CCHC(C)CHO + O → CCHC(C)CO + OH reaction with all species adsorbed on Ru(10$\bar{1}$1) | optB88-vdW//rev-vdW-DF2 (remark: not checked against measurements) | reaction energy (each species adsorbed separately) 0.74 eV
OH-terminated amorphous SiO$_{2}$ (4.1 OH nm⁻²), reaction O-H* + RuO4 → O-RuO3(OH)* at a full inhibitor layer of trimethoxy(propyl)silane (bound by Si(nPr)(OMe)3 + H* → SiC5H13O2* + CH4O; 2.8 per nm²), 1.45 nm² cell | rev-vdW-DF2//r2SCAN+rVV10 (remark: not checked against measurements; one patch of a glass that a learned potential made; the slab has a lower form) | reaction energy (from the separated reactants to the adsorbed products) 1.49 eV
(CH$_{3}$)$_{3}$CNH$_{2}$ + O → CH$_{3}$C(CH$_{2}$)(CH$_{3}$)NH$_{2}$ + OH reaction with all species adsorbed on Mo(110) | r2SCAN+rVV10//rev-vdW-DF2 (remark: not checked against measurements) | reaction energy (each species adsorbed separately) 0.52 eV
amorphous hydrogenated silicon carbide (a-SiC:H) containing 42 at.% hydrogen (Si$_{40}$C$_{44}$H$_{60}$ model), reaction Si-C + H2 → Si-H + H-C of one molecule with one Si-C bond, lowest found in a search over such bonds | r2SCAN on r2SCAN+rVV10 geometries (remark: the same calculation in r2SCAN+rVV10 missed its lab check on reaction energies; the glass is a bond-switching model) | reaction energy (from the free gas and the empty glass, negative if favourable) -0.78 eV
the reaction WH* + H* → W* + H2* on W(110) | optB88-vdW//rev-vdW-DF2 (remark: this method puts whole depositions too far uphill) | reaction energy (each species adsorbed separately) 0.76 eV
Si(110) at 1 ML H coverage (one H on every top-layer Si), reaction GeH4 → GeH3* + H* (opening one of the surface's Si-Si bonds), 1.25 nm² cell | ωB97M-V//r2SCAN+rVV10 (remark: not checked against measurements) | reaction energy (from the separated reactants to the adsorbed products) 0.63 eV
OH-terminated amorphous HfO$_{2}$ (6.7 OH nm⁻²), reaction [C2H5O]* + HfI4 → I* + [C2H5O]HfI3 at a full inhibitor layer of ethanol (bound by EtOH + OH* → C2H5O* + H2O; 5.9 per nm²), less one molecule per cell,, 1.19 nm² cell | r2SCAN+rVV10 (remark: not checked against measurements; one patch of a glass that a learned potential made) | reaction energy (from the separated reactants to the separated products) -0.52 eV
TiN(111) surface with a full O monolayer at bulk-continuation N sites, one in three O present as O-H, reaction O-H* + MoF6 → O-MoF5* + HF, 0.93 nm² cell | RPBE//r2SCAN+rVV10 (remark: not checked against measurements) | reaction energy (from the separated reactants to the adsorbed products) 0.37 eV | reaction energy (from the separated reactants to the separated products) -0.16 eV | desorption energy of the gaseous product -0.52 eV
clean Cu(111), reaction SiH2I2 → SiH2I* + I* at a full inhibitor layer of butanethiol (bound by BuSH → C4H9S* + ½ H2; 6.1 per nm²), 1.48 nm² cell | r2SCAN+rVV10 (remark: not checked against measurements; other bonds change too; the inhibitors move aside, over an unknown barrier) | reaction energy (from the separated reactants to the adsorbed products) 1.69 eV
surface reaction SiH$_{2}$F$_{2}$_ads → SiH$_{2}$F_ads + F_ads on single-crystal Ir(211) | optB88-vdW//rev-vdW-DF2 (remark: not checked against measurements; a pose with a barely broken bond is lower) | reaction energy (each species adsorbed separately) -0.02 eV
the reaction RhF* → Rh* + F* on Rh(111) precovered with 23.8 B per nm², 1.01 nm² cell | RPBE//rev-vdW-DF2 (remark: this method puts whole depositions too far uphill; the surface itself rearranges; a bond is so stretched that an adsorbate may be little more than its pieces; the layer rearranges into a lower form than its reference; an adsorbed state may be short-lived; the layer has a lower arrangement that the search missed) | reaction energy (each species adsorbed separately) -1.66 eV
splitting of chemisorbed CH$_{3}$CHCH into adsorbed CH$_{3}$CCH and a hydrogen adatom on Si-terminated NiSi$_{2}$(111) | rev-vdW-DF2 (remark: not checked against measurements) | reaction energy (each species adsorbed separately) 0.41 eV